DFT results

Q: What does r²SCAN with semicore states give for an O atom (bonded to 1 Ga and 2 Zn at 1.85 to 1.97 Å) in a-InGaZnO4 obtained at a quenching rate of 270 K ps⁻¹ (quenched sample no. 1, free of defects) (remark: such values missed their lab check; a learned potential made the glass; the sign means little, as η is near 1)?
A: The ¹⁷O NMR quadrupolar coupling parameter C_Q is 5.31 MHz.